At the DFT-r2SCAN level, rhombohedral Fe3Sn2S2 (No. 166) shows a density ρ of 6.54 g/cm^3, a formation energy ΔEcp relative to the most competing phases of 111 meV per atom, an energy of cohesion of 3.98 eV/atom and a DOS(EF) of 0.45 per eV per atom.
At the r2SCAN+U level, monoclinic LiFe2CrV2O8 (No. 8) shows a density ρ of 4.57 g/cm^3 and a formation energy ΔEcp relative to the most competing phases of 28 meV per atom.
At the r2SCAN+rVV10 level, tetragonal Rb2TiF5 (No. 123) shows a density ρ of 3.45 g/cm^3 and an energy of cohesion of 4.78 eV/atom.
In experiments on RuAl2 (Fddd), the density is 6.206 g/cm³ (X-ray). According to HSE06+D3, RuAl2 (P63/mmc) has a density ρ of 5.61 g/cm^3 and a formation energy ΔEcp relative to the most competing phases of 652 meV per atom.
At the r2SCAN+rVV10 level, Tl2CaTe2 (R-3m) shows a density ρ of 6.86 g/cm^3, a formation energy ΔEcp relative to the most competing phases of 36 meV per atom and an energy of cohesion of 3.33 eV/atom.
At the DFT-r2SCAN level, orthorhombic LaNb3O8 (No. 51) shows a density ρ of 5.71 g/cm^3, a formation energy ΔEcp relative to the most competing phases of 92 meV per atom, an energy of cohesion of 6.85 eV/atom and a DOS(EF) of 0.21 per eV per atom.
As measured, IrGe1.5Se1.5 (alloy, skutterudite-type) has a density of 8.89 g/cm³ (298 K, X-ray diffraction). At the DFT-r2SCAN level, ternary skutterudite Ge3Ir2Se3 (No. 148) shows a density ρ of 8.73 g/cm^3, a formation energy ΔEcp relative to the most competing phases of -85 meV per atom and an energy of cohesion of 4.70 eV/atom.
At the DFT-r2SCAN level, orthorhombic ZnTi6N4 (No. 63) shows a density ρ of 5.49 g/cm^3, a formation energy ΔEcp relative to the most competing phases of 25 meV per atom, an energy of cohesion of 5.96 eV/atom and a DOS(EF) of 0.46 per eV per atom.
According to DFT-r2SCAN, tetragonal CdSb2O4 (No. 135) has a density ρ of 5.58 g/cm^3, a formation energy ΔEcp relative to the most competing phases of 5 meV per atom and an energy of cohesion of 3.85 eV/atom.
According to DFT-r2SCAN, hexagonal SrBe4ZrO7 (No. 186) has a density ρ of 4.44 g/cm^3, a formation energy ΔEcp relative to the most competing phases of 15 meV per atom and an energy of cohesion of 6.47 eV/atom.
According to DFT-PBEsol, tetragonal Nb5BeSi2 (No. 140) has a density ρ of 7.21 g/cm^3, a formation energy ΔEcp relative to the most competing phases of 65 meV per atom and a DOS(EF) of 0.72 per eV per atom.
According to DFT-r2SCAN, Ca2Pd6Be (Fm-3m) has a density ρ of 8.18 g/cm^3, a formation energy ΔEcp relative to the most competing phases of -12 meV per atom, an energy of cohesion of 4.27 eV/atom and a DOS(EF) of 0.26 per eV per atom.
At the DFT-r2SCAN level, rhombohedral Ni12Al6Sb (No. 148) shows a density ρ of 7.36 g/cm^3, a formation energy ΔEcp relative to the most competing phases of 100 meV per atom, an energy of cohesion of 4.60 eV/atom and a DOS(EF) of 0.53 per eV per atom.
According to optB86b-vdW, rhombohedral Ti2CTe2 (No. 166) has a density ρ of 6.34 g/cm^3, a formation energy ΔEcp relative to the most competing phases of 95 meV per atom and a DOS(EF) of 0.90 per eV per atom.
At the DFT-r2SCAN level, tetragonal GeSi4C5 (No. 82) shows a density ρ of 3.83 g/cm^3, a formation energy ΔEcp relative to the most competing phases of 75 meV per atom and an energy of cohesion of 6.23 eV/atom.
According to r2SCAN+rVV10, NaLi2In3Se3S3 (P31m) has a density ρ of 4.73 g/cm^3, a formation energy ΔEcp relative to the most competing phases of 52 meV per atom and an energy of cohesion of 3.49 eV/atom.